Calculated properties

Formula  Space group  Functional  GH [GPa]  Isotropic Young's modulus in the Voigt–Reuss–Hill (VRH) scheme [GPa]  Elastic stiffness coefficient c11 [GPa]  Elastic stiffness coefficient c12 [GPa]  Elastic stiffness coefficient c13 [GPa]  Elastic stiffness coefficient c33 [GPa]
Lu2ScAl9  P-3m1  PET-MAD-S 1.6 (machine-learned potential)  57.34  137.5  155.7  38.51  34.82  157.8